Relaxed structures from a DFT study of interstitial O near the interface of amorphous HfO2 on monolayer MoS2

They can include metastable forms and reference structures, such as a clean host or a free molecule. Learned potentials proposed many of the starting structures, and made any amorphous part.

A periodic cell (H8Hf46Mo16O97S32, charge +1, net moment 1 μB), relaxed in r2SCAN+rVV10:
199
Lattice="12.6898 0 0 0 10.9897 0 0 0 19.6023" pbc="T T T"
S 1.407 1.427 1.547
S 7.723 1.429 1.515
S 10.93 1.435 1.543
S 6.139 4.169 1.536
S 9.342 4.152 1.53
S 12.521 4.157 1.536
S 1.415 6.911 1.528
S 7.726 6.917 1.506
S 10.927 6.899 1.488
S 3.001 9.684 1.536
S 9.34 9.698 1.509
S 12.533 9.677 1.493
S 4.554 1.434 1.554
S 2.983 4.168 1.577
S 4.546 6.939 1.568
S 6.144 9.686 1.553
Mo 10.938 8.744 3.029
Mo 2.979 0.512 3.114
Mo 6.152 0.518 3.103
Mo 9.32 0.521 3.072
Mo 12.507 0.496 3.088
Mo 1.398 3.25 3.123
Mo 4.573 3.258 3.119
Mo 7.74 3.26 3.075
Mo 10.926 3.263 3.102
Mo 2.985 6.005 3.118
Mo 6.156 6.009 3.085
Mo 9.325 6.005 3.052
Mo 12.51 6.001 3.074
Mo 1.41 8.747 3.072
Mo 4.572 8.763 3.111
Mo 7.742 8.751 3.061
S 7.741 1.437 4.644
S 10.894 1.412 4.648
S 6.174 4.185 4.648
S 9.323 4.189 4.635
S 7.754 6.929 4.621
S 10.902 6.923 4.591
S 9.348 9.64 4.572
S 12.508 9.635 4.605
S 1.372 1.404 4.658
S 4.57 1.424 4.675
S 2.994 4.175 4.688
S 12.499 4.192 4.659
S 1.393 6.925 4.651
S 4.587 6.925 4.66
S 2.975 9.66 4.66
S 6.178 9.668 4.659
H 9.011 10.111 6.679
H 11.283 7.43 6.956
H 9.04 3.373 7.156
O 2.469 2.019 7.251
O 11.903 10.645 7.289
O 12.05 2.572 7.372
H 6.287 5.406 7.391
O 12.152 7.494 7.374
O 9.146 10.782 7.359
O 6.708 6.271 7.532
Hf 10.725 1.178 7.563
O 1.555 4.739 7.618
O 3.659 6.578 7.559
O 5.307 3.843 7.778
O 4.299 9.762 7.792
O 8.965 2.784 7.928
O 1.901 9.73 7.968
Hf 3.573 4.702 8.232
Hf 3.077 0.475 8.311
O 5.142 1.063 8.257
Hf 1.027 2.83 8.372
O 10.995 4.975 8.373
O 7.54 8.972 8.428
Hf 12.661 9.263 8.404
Hf 0.082 5.8 8.574
Hf 3.288 8.161 8.592
Hf 6.568 2.565 8.651
Hf 5.959 10.2 8.824
O 1.345 7.437 9.034
O 7.486 0.653 9.246
Hf 7.168 7.055 9.229
O 1.002 1.07 9.309
O 10.65 8.785 9.34
O 9.073 6.394 9.43
Hf 9.057 10.05 9.392
O 10.454 0.68 9.464
O 2.953 3.191 9.578
O 7.464 4.339 9.553
Hf 9.587 4.343 9.611
O 5.279 8.043 9.555
O 0.579 4.272 9.941
O 3.656 5.571 10.11
O 3.148 0.151 10.313
O 0.44 9.626 10.379
O 5.924 2.507 10.52
O 12.158 6.619 10.473
O 11.106 3.172 10.605
O 3.078 8.262 10.75
O 8.324 8.486 10.812
O 5.778 10.543 10.762
Hf 10.112 7.316 10.892
O 8.547 2.609 11.035
O 6.504 6.191 11.063
Hf 1.037 7.87 11.116
Hf 1.154 0.499 11.206
Hf 10.305 1.538 11.343
Hf 4.634 6.905 11.311
O 8.848 10.89 11.327
Hf 7.077 1.037 11.435
Hf 2.876 4.016 11.409
O 10.215 5.322 11.373
Hf 6.818 4.134 11.539
Hf 12.155 4.712 11.646
O 10.815 9.307 11.699
Hf 4.041 10.17 11.848
O 1.482 5.502 11.95
O 1.768 2.299 12.079
O 4.837 4.313 12.231
O 11.666 8.346 12.219
O 12.064 0.778 12.256
O 5.237 8.575 12.463
O 2.082 10.23 12.492
Hf 8.255 9.273 12.747
O 4.547 0.616 13.027
O 6.821 2.424 13.041
O 8.167 4.668 13.024
O 9.296 7.389 13.014
O 1.435 7.898 13.034
O 3.713 6.588 13.143
O 7.123 10.852 13.192
O 9.789 1.655 13.324
O 12.275 3.604 13.363
O 12.08 6.187 13.575
O 2.745 4.038 13.656
O 9.899 9.81 13.686
Hf 1.785 6.099 13.991
Hf 1.288 2.607 14.121
Hf 11.183 0.371 14.194
O 5.977 5.963 14.17
Hf 8.502 3.006 14.28
Hf 5.009 7.776 14.334
Hf 10.986 7.896 14.299
Hf 4.609 4.466 14.428
Hf 8.007 6.27 14.383
O 7.173 8.307 14.387
Hf 1.584 9.464 14.379
Hf 5.883 0.882 14.454
O 12.223 9.562 14.607
O 1.636 0.557 14.655
O 3.548 9.148 14.827
O 4.75 2.501 15.115
Hf 11.523 4.794 15.12
O 9.908 6.132 15.194
O 0.89 4.62 15.299
O 12.399 1.797 15.36
O 10.158 3.28 15.448
O 1.424 7.555 15.377
O 7.504 1.777 15.545
O 7.742 4.51 15.494
O 3.412 5.816 15.462
O 5.706 10.3 15.68
O 10.161 0.537 15.852
O 9.822 8.699 15.957
O 2.212 2.629 16.09
O 11.901 6.802 16.171
O 5.218 7.804 16.359
O 7.805 6.912 16.488
O 5.242 4.501 16.589
Hf 7.078 8.89 16.603
O 1.614 9.71 16.639
Hf 1.238 0.756 16.715
Hf 3.886 9.544 16.848
Hf 11.177 2.142 17.05
Hf 4.191 2.504 17.083
O 11.772 4.212 17.127
Hf 10.106 7.096 17.184
Hf 0.789 7.803 17.218
O 8.055 10.535 17.212
O 3.303 0.564 17.276
Hf 1.177 4.042 17.269
Hf 7.152 5.061 17.323
O 12.047 0.144 17.429
Hf 3.767 6.031 17.431
Hf 10.221 10.218 17.424
Hf 7.698 1.556 17.522
O 1.529 5.991 17.8
O 3.038 7.949 17.793
O 5.751 1.614 17.904
O 0.461 2.283 17.983
O 3.181 4.057 18.027
O 11.552 8.44 17.984
O 7.821 3.439 18.131
O 5.634 9.409 18.147
O 9.724 1.291 18.212
O 9.098 5.661 18.282
O 8.881 8.493 18.283
O 5.624 6.086 18.5
H 5.844 10.233 18.608
H 9.437 4.872 18.722
H 5.793 6.873 19.033
H 8.704 8.3 19.21

A periodic cell (H8Hf46Mo16O97S32), relaxed in r2SCAN+rVV10:
199
Lattice="12.6898 0 0 0 10.9897 0 0 0 19.6023" pbc="T T T"
S 1.309 1.069 1.528
S 4.463 1.069 1.536
S 7.631 1.077 1.514
S 10.823 1.069 1.532
S 2.884 3.811 1.548
S 6.04 3.821 1.515
S 9.243 3.821 1.505
S 12.422 3.817 1.509
S 1.315 6.572 1.52
S 7.634 6.559 1.524
S 10.823 6.571 1.49
S 2.9 9.323 1.534
S 9.221 9.33 1.548
S 12.43 9.316 1.501
S 4.449 6.573 1.553
S 6.052 9.305 1.554
Mo 10.834 8.399 3.049
Mo 12.413 0.147 3.077
Mo 2.883 0.156 3.101
Mo 6.054 0.155 3.09
Mo 9.218 0.169 3.084
Mo 1.3 2.899 3.096
Mo 4.475 2.9 3.096
Mo 7.643 2.913 3.058
Mo 10.828 2.92 3.07
Mo 2.884 5.648 3.097
Mo 6.058 5.647 3.079
Mo 9.232 5.655 3.057
Mo 12.411 5.657 3.059
Mo 1.31 8.398 3.08
Mo 4.471 8.399 3.108
Mo 7.636 8.387 3.092
S 1.28 1.06 4.644
S 7.633 1.093 4.636
S 10.81 1.088 4.627
S 6.074 3.819 4.632
S 9.232 3.833 4.617
S 12.405 3.848 4.624
S 1.297 6.567 4.64
S 4.482 6.556 4.647
S 7.654 6.555 4.631
S 10.814 6.569 4.603
S 9.241 9.296 4.607
S 12.411 9.304 4.613
S 4.473 1.069 4.657
S 2.895 3.819 4.657
S 2.881 9.308 4.659
S 6.064 9.313 4.665
H 9.019 10.118 6.641
H 11.282 7.457 6.953
O 2.488 1.96 7.145
H 9.03 3.372 7.087
O 12.127 2.551 7.296
O 12.168 7.511 7.334
O 11.998 10.648 7.276
O 9.218 10.786 7.309
H 6.319 5.449 7.396
Hf 10.806 1.158 7.509
O 1.648 4.73 7.547
O 6.677 6.342 7.543
O 3.68 6.662 7.538
O 5.373 3.903 7.716
O 4.361 9.791 7.788
O 8.96 2.834 7.896
O 1.959 9.751 7.96
Hf 3.652 4.778 8.184
Hf 3.133 0.484 8.282
O 5.178 1.117 8.255
Hf 1.114 2.819 8.277
O 11.093 4.934 8.288
Hf 0.142 5.818 8.437
O 7.569 9.028 8.415
Hf 0.037 9.263 8.43
Hf 6.603 2.619 8.64
Hf 3.331 8.208 8.638
Hf 6.002 10.255 8.842
O 1.37 7.47 8.996
O 7.521 0.73 9.188
Hf 7.209 7.106 9.226
O 1.115 1.109 9.296
O 9.132 6.431 9.305
O 10.521 0.721 9.418
O 10.724 8.878 9.373
Hf 9.115 10.103 9.352
O 3.085 3.205 9.473
O 7.483 4.427 9.539
Hf 9.606 4.384 9.522
O 5.317 8.097 9.583
O 0.797 4.224 9.939
O 3.676 5.624 10.056
O 3.239 0.107 10.274
O 12.19 6.508 10.256
O 11.171 3.179 10.446
O 0.53 9.637 10.377
O 5.98 2.599 10.526
Hf 10.212 7.346 10.813
O 3.092 8.238 10.795
O 8.448 8.567 10.765
O 5.901 10.587 10.793
O 8.627 2.703 10.983
O 6.568 6.284 11.074
Hf 0.989 7.775 11.125
O 8.872 0.017 11.234
Hf 1.211 0.481 11.185
Hf 10.375 1.589 11.298
Hf 2.798 4.054 11.269
O 10.25 5.33 11.292
Hf 7.14 1.146 11.419
Hf 4.641 6.897 11.353
Hf 6.88 4.24 11.542
Hf 12.193 4.668 11.482
Hf 4.114 10.21 11.846
O 1.466 5.671 11.89
O 1.986 2.255 12.022
O 11.765 8.076 11.973
O 12.137 0.848 12.212
O 4.858 4.481 12.171
O 5.266 8.61 12.435
O 2.18 10.301 12.52
Hf 8.267 9.358 12.68
O 9.36 7.475 12.872
O 10.324 9.931 12.883
O 4.699 0.667 12.998
O 6.944 2.562 13.041
O 8.243 4.793 13.043
O 12.546 3.6 13.077
O 1.448 7.972 13.073
O 7.279 0.013 13.205
O 3.776 6.643 13.237
O 9.882 1.809 13.302
O 2.706 4.174 13.582
Hf 11.179 8.055 13.847
O 12.206 6.274 13.896
Hf 1.35 2.654 14.013
Hf 1.741 6.124 13.991
Hf 11.184 0.497 14.239
O 6.063 6.052 14.209
O 7.208 8.364 14.198
O 9.702 9.74 14.246
Hf 8.644 3.184 14.305
Hf 5.137 7.887 14.341
Hf 5.998 1.054 14.427
Hf 4.605 4.639 14.353
Hf 8.123 6.453 14.38
Hf 1.647 9.539 14.373
O 1.711 0.608 14.639
O 12.257 9.672 14.571
O 3.615 9.233 14.815
O 4.803 2.661 15.02
O 12.444 1.866 15.258
O 10.044 6.778 15.25
O 10.374 3.665 15.419
O 0.808 4.735 15.381
O 1.388 7.591 15.441
O 7.973 4.703 15.536
O 3.372 5.841 15.51
O 7.569 2.003 15.592
Hf 11.514 5.329 15.641
O 5.835 10.524 15.72
O 10.104 0.893 15.834
O 2.26 2.741 16.01
O 7.785 7.099 16.411
O 5.313 8.022 16.375
O 9.178 9.264 16.353
O 5.334 4.648 16.541
Hf 1.271 0.847 16.662
O 1.657 9.795 16.67
Hf 7.105 9.152 16.819
Hf 3.932 9.689 16.831
Hf 11.292 2.371 16.989
Hf 4.234 2.607 16.99
O 11.845 7.047 16.965
O 3.33 0.694 17.213
O 12.038 0.311 17.348
Hf 1.313 4.108 17.27
Hf 7.208 5.262 17.311
Hf 9.811 7.595 17.349
Hf 1.038 7.848 17.283
O 11.913 4.335 17.39
Hf 3.88 6.083 17.438
Hf 7.686 1.855 17.595
Hf 10.066 10.683 17.572
O 1.733 6.046 17.847
O 3.143 8.041 17.777
O 5.733 1.773 17.913
O 0.592 2.35 17.941
O 7.968 10.845 17.87
O 3.302 4.105 18.024
O 9.266 5.724 18.031
O 9.786 1.771 18.185
O 5.489 9.796 18.213
O 7.667 3.68 18.324
O 5.707 6.258 18.499
O 7.919 8.185 18.524
O 10.647 9.001 18.472
H 5.664 10.715 18.484
H 9.701 5.043 18.554
H 6 7.099 18.88
H 8.07 8.789 19.262

A periodic cell (H8Hf46Mo16O97S32, charge +2, net moment 2 μB), relaxed in r2SCAN+rVV10:
199
Lattice="12.6898 0 0 0 10.9897 0 0 0 19.6023" pbc="T T T"
S 7.73 1.393 1.527
S 6.145 4.136 1.546
S 9.345 4.119 1.535
S 12.529 4.122 1.547
S 1.424 6.873 1.548
S 7.732 6.882 1.519
S 10.934 6.866 1.501
S 12.54 9.636 1.51
S 9.347 9.659 1.524
S 1.415 1.388 1.56
S 4.563 1.394 1.57
S 10.936 1.397 1.551
S 2.991 4.13 1.593
S 4.555 6.897 1.586
S 3.007 9.642 1.558
S 6.15 9.643 1.569
Mo 10.945 8.708 3.043
Mo 2.986 0.474 3.13
Mo 6.16 0.48 3.113
Mo 9.327 0.485 3.079
Mo 12.511 0.459 3.097
Mo 1.405 3.211 3.135
Mo 4.581 3.219 3.131
Mo 7.746 3.226 3.081
Mo 10.93 3.228 3.104
Mo 2.994 5.966 3.135
Mo 6.164 5.972 3.098
Mo 9.331 5.97 3.059
Mo 12.513 5.963 3.086
Mo 1.414 8.707 3.09
Mo 4.58 8.721 3.128
Mo 7.749 8.714 3.074
S 7.751 1.402 4.648
S 10.9 1.381 4.648
S 9.331 4.154 4.638
S 7.764 6.892 4.63
S 10.906 6.885 4.6
S 9.356 9.609 4.583
S 12.51 9.602 4.615
S 1.379 1.368 4.663
S 4.58 1.386 4.683
S 3.001 4.132 4.694
S 6.185 4.147 4.655
S 12.5 4.152 4.661
S 1.396 6.883 4.662
S 4.598 6.883 4.672
S 2.983 9.62 4.67
S 6.188 9.631 4.668
H 9.032 10.112 6.696
H 11.212 7.433 7.057
O 2.455 2.013 7.22
H 9.066 3.383 7.165
O 12.055 2.574 7.34
O 11.895 10.642 7.269
H 6.293 5.416 7.403
O 12.123 7.499 7.371
O 9.143 10.805 7.356
O 6.714 6.285 7.517
O 3.652 6.596 7.535
Hf 10.73 1.183 7.587
O 1.555 4.749 7.601
O 5.304 3.858 7.763
O 4.296 9.773 7.782
O 8.98 2.785 7.927
O 1.897 9.739 7.953
O 5.137 1.074 8.246
Hf 3.573 4.72 8.228
Hf 3.071 0.482 8.306
Hf 1.024 2.84 8.359
O 10.994 4.981 8.364
O 7.538 8.986 8.421
Hf 12.656 9.268 8.402
Hf 0.08 5.807 8.572
Hf 3.285 8.171 8.586
Hf 6.561 2.575 8.652
Hf 5.955 10.212 8.822
O 1.338 7.452 9.018
O 7.483 0.667 9.243
Hf 7.167 7.069 9.226
O 0.996 1.081 9.297
O 10.644 8.793 9.332
O 9.071 6.404 9.425
Hf 9.053 10.059 9.398
O 10.468 0.676 9.477
O 7.461 4.347 9.544
O 5.276 8.053 9.546
O 2.949 3.197 9.554
Hf 9.584 4.353 9.61
O 0.579 4.278 9.93
O 3.651 5.582 10.097
O 3.141 0.157 10.305
O 0.436 9.636 10.371
O 5.916 2.521 10.517
O 12.157 6.627 10.467
O 11.105 3.18 10.598
O 3.074 8.267 10.744
O 8.321 8.498 10.807
O 5.773 10.557 10.757
Hf 10.109 7.326 10.891
O 8.544 2.623 11.034
O 6.502 6.203 11.054
Hf 1.035 7.879 11.112
Hf 1.146 0.509 11.199
Hf 10.301 1.552 11.349
Hf 4.63 6.911 11.311
O 8.843 10.904 11.326
Hf 7.07 1.05 11.435
Hf 2.87 4.021 11.398
O 10.214 5.331 11.37
Hf 6.815 4.148 11.535
Hf 12.154 4.719 11.642
O 10.811 9.32 11.695
Hf 4.037 10.181 11.844
O 1.483 5.509 11.94
O 1.764 2.31 12.067
O 4.831 4.337 12.22
O 11.663 8.358 12.213
O 12.062 0.789 12.259
O 5.234 8.584 12.455
O 2.076 10.242 12.486
Hf 8.253 9.287 12.745
O 4.542 0.63 13.02
O 6.814 2.439 13.038
O 8.161 4.683 13.024
O 9.292 7.401 13.011
O 1.429 7.907 13.029
O 3.712 6.602 13.146
O 7.118 10.865 13.19
O 9.786 1.668 13.327
O 12.272 3.612 13.358
O 2.744 4.046 13.645
O 12.077 6.196 13.568
O 9.898 9.822 13.685
Hf 1.783 6.108 13.985
Hf 1.288 2.616 14.116
Hf 11.182 0.382 14.195
O 5.974 5.976 14.174
Hf 8.499 3.021 14.278
Hf 5.01 7.792 14.329
Hf 10.986 7.906 14.294
Hf 5.877 0.897 14.449
Hf 4.606 4.477 14.422
Hf 8.004 6.282 14.382
O 7.172 8.322 14.387
Hf 1.583 9.475 14.373
O 12.222 9.572 14.608
O 1.635 0.569 14.652
O 3.549 9.164 14.821
O 4.751 2.518 15.118
Hf 11.521 4.805 15.114
O 9.905 6.145 15.192
O 0.887 4.629 15.293
O 12.4 1.809 15.362
O 10.155 3.293 15.449
O 1.431 7.565 15.373
O 7.5 1.791 15.54
O 7.742 4.524 15.499
O 3.403 5.812 15.464
O 5.706 10.317 15.682
O 10.159 0.552 15.857
O 9.821 8.715 15.96
O 2.214 2.641 16.089
O 11.9 6.82 16.162
O 5.216 7.82 16.357
O 7.802 6.929 16.491
O 5.241 4.514 16.602
Hf 7.078 8.91 16.593
O 1.616 9.72 16.637
Hf 1.238 0.767 16.713
Hf 3.882 9.555 16.844
Hf 11.178 2.156 17.049
Hf 4.191 2.515 17.084
O 11.771 4.226 17.126
Hf 10.105 7.106 17.178
Hf 0.789 7.813 17.21
O 8.054 10.55 17.225
O 3.302 0.576 17.282
Hf 1.177 4.053 17.262
Hf 7.145 5.08 17.323
O 12.046 0.156 17.435
Hf 3.764 6.039 17.427
Hf 10.221 10.23 17.421
Hf 7.7 1.576 17.513
O 1.527 6.002 17.804
O 3.041 7.96 17.8
O 5.754 1.624 17.913
O 0.463 2.297 17.987
O 3.179 4.065 18.038
O 11.556 8.444 17.991
O 7.811 3.458 18.145
O 9.723 1.312 18.22
O 5.635 9.43 18.152
O 9.101 5.676 18.293
O 8.887 8.504 18.288
O 5.622 6.126 18.512
H 5.846 10.28 18.567
H 9.444 4.858 18.673
H 5.791 6.978 18.933
H 8.707 8.291 19.209

A periodic cell (H8Hf46Mo16O97S32, charge -1, net moment 1 μB), relaxed in r2SCAN+rVV10:
199
Lattice="12.6898 0 0 0 10.9897 0 0 0 19.6023" pbc="T T T"
S 1.393 1.333 1.544
S 4.532 1.339 1.549
S 7.703 1.335 1.499
S 10.915 1.341 1.525
S 6.114 4.081 1.52
S 9.323 4.069 1.505
S 12.509 4.072 1.527
S 1.399 6.825 1.534
S 7.707 6.829 1.496
S 10.916 6.814 1.482
S 2.979 9.59 1.542
S 6.12 9.585 1.548
S 9.32 9.595 1.508
S 12.518 9.582 1.494
S 2.96 4.077 1.575
S 4.523 6.843 1.565
Mo 9.31 5.917 3.038
Mo 10.922 8.652 3.03
Mo 2.96 0.419 3.118
Mo 6.132 0.425 3.092
Mo 9.301 0.429 3.056
Mo 12.49 0.405 3.08
Mo 1.378 3.157 3.12
Mo 4.553 3.166 3.112
Mo 7.722 3.171 3.053
Mo 10.906 3.176 3.08
Mo 2.965 5.912 3.121
Mo 6.138 5.917 3.076
Mo 12.492 5.911 3.074
Mo 1.389 8.657 3.082
Mo 4.552 8.667 3.114
Mo 7.721 8.657 3.058
S 10.873 1.33 4.622
S 7.725 1.35 4.625
S 6.161 4.09 4.636
S 9.305 4.099 4.613
S 7.739 6.833 4.612
S 10.883 6.83 4.593
S 9.329 9.553 4.565
S 12.485 9.553 4.612
S 1.351 1.313 4.66
S 4.555 1.334 4.672
S 2.974 4.078 4.686
S 12.475 4.097 4.651
S 1.372 6.831 4.658
S 4.572 6.827 4.662
S 2.958 9.568 4.668
S 6.159 9.578 4.656
H 8.94 10.061 6.666
H 8.915 3.444 7.116
H 11.169 7.483 7.101
O 2.399 1.984 7.229
O 11.876 10.662 7.311
O 9.091 10.764 7.305
O 12.019 2.563 7.353
H 6.258 5.435 7.385
O 12.081 7.545 7.409
Hf 10.67 1.182 7.486
O 6.681 6.306 7.491
O 3.59 6.623 7.549
O 1.539 4.734 7.594
O 5.279 3.873 7.733
O 4.264 9.769 7.793
O 8.864 2.856 7.888
O 1.871 9.75 7.968
O 5.099 1.09 8.235
Hf 3.549 4.733 8.221
Hf 3.038 0.481 8.333
O 10.97 5.004 8.274
Hf 0.992 2.811 8.39
O 7.529 8.962 8.445
Hf 0.066 5.809 8.538
Hf 12.639 9.298 8.479
Hf 3.238 8.183 8.634
Hf 6.526 2.594 8.659
Hf 5.949 10.211 8.779
O 1.29 7.464 9.047
O 7.42 0.701 9.189
Hf 7.16 7.012 9.232
O 10.294 0.777 9.355
O 1.005 1.102 9.383
O 9.104 6.487 9.372
O 10.677 8.917 9.441
Hf 9.026 10.08 9.391
O 2.937 3.235 9.538
O 7.409 4.484 9.523
Hf 9.558 4.459 9.544
O 5.266 8.032 9.542
O 0.538 4.26 9.912
O 3.683 5.594 10.086
O 3.153 0.141 10.314
O 12.132 6.539 10.399
O 0.525 9.631 10.418
O 5.839 2.58 10.507
O 11.013 3.242 10.536
O 5.824 10.476 10.719
O 3.057 8.259 10.776
O 8.415 8.56 10.842
Hf 10.182 7.392 10.936
O 8.38 2.69 10.981
O 6.513 6.257 11.109
Hf 10.142 1.612 11.229
Hf 0.892 7.828 11.188
Hf 1.109 0.485 11.328
Hf 4.609 6.936 11.313
O 8.728 10.973 11.284
Hf 2.878 4.038 11.4
O 10.197 5.374 11.357
Hf 6.922 1.075 11.464
Hf 6.822 4.19 11.54
Hf 12.132 4.68 11.624
O 11.748 0.563 11.765
Hf 4.064 10.175 11.814
O 1.466 5.529 11.924
O 1.827 2.374 12.007
O 11.641 8.222 12.126
O 4.84 4.354 12.237
O 5.24 8.591 12.493
O 2.218 10.25 12.56
O 4.785 0.717 12.815
Hf 8.246 9.341 12.75
O 8.189 4.716 13.02
O 9.252 7.429 12.988
O 6.826 2.512 13.06
O 1.469 7.939 13.065
O 3.721 6.586 13.157
O 9.843 1.774 13.258
O 7.202 10.944 13.262
O 0.482 0.772 13.405
O 12.305 3.589 13.36
O 9.983 9.852 13.448
O 2.747 4.077 13.654
O 12.189 6.159 13.656
Hf 11.224 0.377 14.009
Hf 1.761 6.107 13.996
Hf 1.324 2.578 14.145
Hf 11.053 7.954 14.057
O 6.007 5.979 14.194
Hf 8.548 3.058 14.257
Hf 4.609 4.499 14.409
Hf 8.045 6.321 14.375
Hf 4.999 7.774 14.35
O 7.169 8.357 14.399
Hf 1.582 9.514 14.41
Hf 5.898 0.944 14.462
O 12.227 9.556 14.634
O 2.018 0.576 14.865
O 3.532 9.106 14.878
O 4.744 2.53 15.112
O 9.988 6.185 15.121
Hf 11.573 4.803 15.184
O 0.934 4.614 15.341
O 1.39 7.571 15.401
O 7.522 1.839 15.518
O 12.577 1.839 15.528
O 10.205 3.282 15.469
O 7.833 4.559 15.5
O 3.442 5.859 15.48
O 5.662 10.353 15.657
O 10.311 0.561 15.759
O 9.856 8.737 15.842
O 2.299 2.677 16.174
O 11.969 6.613 16.389
O 5.252 7.834 16.38
O 7.843 6.952 16.461
O 5.297 4.515 16.593
Hf 7.101 8.93 16.555
O 1.618 9.725 16.698
Hf 1.292 0.794 16.851
Hf 3.895 9.576 16.864
Hf 11.242 2.141 17.065
Hf 4.234 2.543 17.108
Hf 10.139 7.16 17.081
O 8.087 10.59 17.066
O 11.831 4.144 17.19
Hf 0.807 7.787 17.241
Hf 1.232 4.048 17.317
Hf 7.202 5.097 17.307
Hf 10.27 10.242 17.293
O 3.353 0.583 17.395
Hf 3.814 6.06 17.443
O 12.077 0.197 17.528
Hf 7.743 1.595 17.486
O 3.083 7.972 17.83
O 5.807 1.616 17.917
O 1.621 5.994 17.856
O 11.559 8.523 17.904
O 0.584 2.307 18.132
O 7.849 3.476 18.137
O 3.273 4.09 18.087
O 5.678 9.503 18.13
O 9.723 1.289 18.165
O 9.164 5.712 18.232
O 8.887 8.567 18.205
O 5.691 6.14 18.509
H 5.862 10.388 18.483
H 9.554 4.918 18.615
H 5.869 6.985 18.94
H 8.752 8.416 19.145
